First-principles data

Crystal & Space group & Case & Theory & Remark & Result & measured \\
\hline
monoclinic As6Ga4In4PSb & Pm, no. 6 & - & PBEsol & - & average distance from Sb to its 4 nearest neighbors 2.738 Å; average distance from P to its 4 nearest neighbors 2.539 Å & - \\
trigonal IrRh2 & P-3m1, no. 164 & biaxially strained by -1.6% in the (0001) plane ({111} in cubic notation) & PBE & - & DOS within ~0.4 eV of E_F 1.236 states/eV per atom & - \\
ScIn2N3 & Cmc21 & (100) surface, 10.7 Å film & PBE & - & CBM depth below vacuum 4.26 eV & - \\
trigonal ordered ZnSe0.5Te0.5(11-20) slab & P3m1, no. 156 & film thickness 4.1 Å & PBE & - & CBM depth below vacuum 3.01 eV & - \\
triclinic B3C6N2P & P1, no. 1 & - & PBEsol & - & ρ_calc 3.428 g/cm³; mean nearest-neighbour distance 1.586 Å; lattice parameter along the a axis 3.741 Å; lattice parameter b 4.590 Å; c-axis length 5.322 Å; average distance from N to its 4 nearest neighbors 1.588 Å & - \\
rhombohedral AlAs2Sc & R-3m, no. 166 & - & WC & - & DOS within ~0.2 eV of E_F 0.194 states/eV per atom; avg. Fermi velocity v_F 4.785 10⁵ m/s & - \\
monoclinic AsBi2Cl3Cs4 & Cm, no. 8 & - & r2SCAN & doubtful: the gap is so narrow that the bands may be inverted & directional harmonic mean hole mass ⟨1/m_h*⟩⁻¹ 4.284 m0 & - \\
AlB5N6 & Cm & neutral B vacancy (site 5 of 5), 36-atom cell & rVV10 & doubtful: the moment doesn't fit the electron count, so bands are partly filled on this k-mesh & total spin moment m_s of the cell 1.667 Bohr magnetons; largest atomic spin magnetic moment 0.314 Bohr magnetons & - \\
rhombohedral AgSe2Tl(11-20) slab & R3m, no. 160 & film thickness 6.5 Å & PBEsol & - & CBM depth below vacuum 5.07 eV & - \\
monoclinic Ga2S3 & Cc & (010) surface, 12.8 Å film & LDA & doubtful: it includes the strain energy of another functional's geometry & specific surface energy 0.64 J/m^2 & - \\
CoFe2 & - & slab cut parallel to the (001) plane, approximately 12 Å thick, {110} in cubic notation, with ruthenium replacing the outermost iron & PBEsol & - & calculated VBM–CBM gap 0.00 eV & - \\
orthorhombic ordered InSe0.75S0.25 & Pmn2_1, no. 31 & 2D slab, 2L & r²SCAN+D4 & - & average electron effective mass 0.19 m0 & - \\
trigonal NNbTa & P3m1, no. 156 & Ta-site Mo (Mo_Ta), 1 of 9 replaced & PBEsol & - & lattice parameter along the a axis 3.100 Å; c-axis length 4.783 Å; average distance from the dopant site to its 3 nearest neighbors 2.147 Å; ΔV_atom/V_atom -0.432 % & - \\
1T-HfS2 & - & - & optB88-vdW & - & calculated VBM–CBM gap 1.04 eV & band gap 1.9 eV \\
cubic CuIn5O8 & F-43m, no. 216 & neutral O monovacancy (V_O) (next to 4 In), 28-atom supercell, referenced to the pure elements & MACE-MPA-0 (machine-learned potential) & - & E_f 3.90 eV & - \\
hexagonal MgN2Re(11-20) slab & P6_3/mmc, no. 194 & film thickness 4.3 Å & PBEsol & - & specific surface energy 1.96 J/m^2 & - \\